AlH2* → AlH* + H* on Al/Ru-terminated RuAl(110) by r2SCAN+rVV10//rev-vdW-DF2 (remark: the same calculation in rev-vdW-DF2 missed its lab check; the slab's lower magnetic state isn't used) -> activation barrier from the adsorbed reactant 0.06 eV
the reaction Ni(iPr-amd)2* → Ni(CH3CH(CH2)NC(CH3)NCH(CH3)CH3)(iPr-amd)* + H* on Al/Ni-terminated NiAl(110) precovered with 3.0 C2H5 per nm², 1.64 nm² cell, iPr-amd: N,N'-diisopropylacetamidinate by optB88-vdW//rev-vdW-DF2 (remark: the same calculation in rev-vdW-DF2 missed its lab check on clean surfaces' barriers; the surface itself rearranges) -> activation barrier from the adsorbed reactant 1.57 eV
the reaction Al(iPr-amd)(CH3)* → Al(CH3)* + iPr-amd* on Al/Cu-terminated η2-CuAl(001) (axes b < c < a), iPr-amd: N,N'-diisopropylacetamidinate by RPBE//rev-vdW-DF2 (remark: the barrier may be far too high, as the path may not begin at the reactant's lowest pose) -> activation barrier from the adsorbed reactant 1.07 eV
reaction Co(Me-amd)2* → Co(CH3NC(CH2)NCH3)(Me-amd)* + H* on Si-terminated CoSi2(111) precovered with 2.7 N(CH3)2 per nm², 1.49 nm² cell, Me-amd: N,N'-dimethylacetamidinate by optB88-vdW//rev-vdW-DF2 (remark: the same calculation in rev-vdW-DF2 missed its lab check on clean surfaces' barriers; an adsorbed state may be short-lived) -> activation barrier from the adsorbed reactant 0.84 eV
splitting of surface-bound Si2Cl6 into surface-bound SiCl2SiCl3 and Cl on the Ni/Si-terminated (111) face of NiSi already carrying 6.9 CO adsorbates per square nanometer, in-plane cell area 1.16 nm² by r2SCAN+rVV10//rev-vdW-DF2 (remark: the same calculation in rev-vdW-DF2 missed its lab check on clean surfaces' barriers; the surface itself rearranges; the barrier may be too low, as DFT didn't follow the whole path) -> activation barrier from the adsorbed reactant 1.62 eV, energy of the transition state relative to the gas-phase reactant 0.99 eV
SiH2I2* → SiH2I* + I* on a RuSi(110) slab (CsCl type, Ru/Si-terminated) with a preadsorbed O coverage of 12.3 nm⁻², in-plane cell area 0.97 nm² by r2SCAN+rVV10//rev-vdW-DF2 (remark: the same calculation in rev-vdW-DF2 missed its lab check on clean surfaces' barriers; the surface itself rearranges; the layer rearranges into a lower form than its reference; it may split as it lands; the layer has a lower arrangement that the search missed; counts from the reactant's rearranged layer; the search may have missed a lower arrangement of the layer; may include a further rebuilding of the surface) -> activation barrier from the adsorbed reactant 1.49 eV
the reaction cyclo[C(CH3)(O)CHCHCHCH]* → CH3C(O)CHCHCHCH* on Pt(111) by rev-vdW-DF2 (remark: this method missed its lab check) -> activation barrier from the adsorbed reactant 0.84 eV
reaction Rh(C2H4)2(Cp)* → Rh(C2H4)2* + (Cp)* on Rh(211) precovered with 7.9 O per nm², in-plane cell area 1.78 nm² by rev-vdW-DF2 (remark: this method missed its lab check on clean surfaces' barriers; the layer rearranges into a higher form than its reference, and a lower one may exist; an adsorbate's ring lies on the surface, and has nearly left its metal; an adsorbed state may be short-lived; only an estimate, as no saddle converged; the top lies below the separated reactants or products) -> activation barrier from the adsorbed reactant -0.02 eV
reaction Sc(N(CH3)2)2* → Sc(CH3NCH2)(N(CH3)2)* + H* on Sc/Si-terminated ScSi(010) (axes c < a < b) by optB88-vdW//rev-vdW-DF2 (remark: the same calculation in rev-vdW-DF2 missed its lab check; the barrier may be too low, as DFT didn't follow the whole path) -> activation barrier from the adsorbed reactant 0.55 eV
surface reaction SiHCl3* → SiCl3* + H* over IrSi(011), Si-terminated, axes b < a < c, with a preadsorbed Si density of 7.6 per nm², in-plane cell area 1.57 nm² by RPBE//rev-vdW-DF2 (remark: the reactant is unbound in this method, so this means little) -> activation barrier from the adsorbed reactant 0.40 eV
dissociation of adsorbed TiF4 into adsorbed TiF3 and F on the Si-terminated C54-TiSi2(111) surface precovered with 3.7 N(CH3)2/nm², in-plane cell area 1.36 nm² by r2SCAN+rVV10//rev-vdW-DF2 (remark: the same calculation in rev-vdW-DF2 missed its lab check on clean surfaces' barriers; the saddle has no imaginary mode on a rigid slab; the surface itself rearranges; the layer rearranges into a higher form than its reference, and a lower one may exist) -> activation barrier from the adsorbed reactant 0.20 eV, energy of the transition state relative to the gas-phase reactant -0.19 eV, energy of the transition state less that on the clean surface, both relative to the gas -0.08 eV
CH3OH* → CH2OH* + H* on acac-precovered Ir(211) (1.6 acac/nm²), 1.82 nm² cell, acac: acetylacetonate by r2SCAN+rVV10//rev-vdW-DF2 (remark: the same calculation in rev-vdW-DF2 missed its lab check on clean surfaces' barriers; the layer has a lower arrangement that the search missed; the layer rearranges into a higher form than its reference, and a lower one may exist; the search may have missed a lower arrangement of the layer) -> activation barrier from the adsorbed reactant 0.71 eV, reverse activation barrier from the separately adsorbed products 1.36 eV
CH3CH2CH2* → CH3CHCH2* + H* on Hf/N-terminated HfN(100) by r2SCAN+rVV10//rev-vdW-DF2 (remark: the same calculation in rev-vdW-DF2 missed its lab check) -> activation barrier from the adsorbed reactant 1.09 eV
Si2H6* → SiH3SiH2* + H* on Co/Si-terminated CoSi(100) with 1.9 EtCp/nm² preadsorbed, in-plane cell area 1.56 nm² by r2SCAN+rVV10//rev-vdW-DF2 (remark: the same calculation in rev-vdW-DF2 missed its lab check on clean surfaces' barriers; it may split as it lands; the slab's lower magnetic state isn't used) -> activation barrier from the adsorbed reactant 0.23 eV
reaction Ni(CH2CHCH2)(Cp)* → Ni(CH2CHCH)(Cp)* + H* on Ni-terminated δ-Ni2Si(100) (axes b < a < c) precovered with 4.8 I per nm², in-plane cell area 1.05 nm² by RPBE//rev-vdW-DF2 (remark: the barrier may be too high, as the path starts above the reactants' lowest state; the layer rearranges into a higher form than its reference, and a lower one may exist; the reactant is unbound in this method, so this means little) -> activation barrier from the adsorbed reactant 1.98 eV
elementary step SiHCl3* → SiCl3* + H* on the Si-terminated (10-12) surface of TaSi2 at a preadsorbed Si coverage of 7.9 nm⁻², in-plane cell area 1.53 nm² by optB88-vdW//rev-vdW-DF2 (remark: the same calculation in rev-vdW-DF2 missed its lab check on clean surfaces' barriers) -> activation barrier from the adsorbed reactant 0.72 eV, reverse activation barrier from the separately adsorbed products 0.77 eV, energy of the transition state relative to the gas-phase reactant 0.12 eV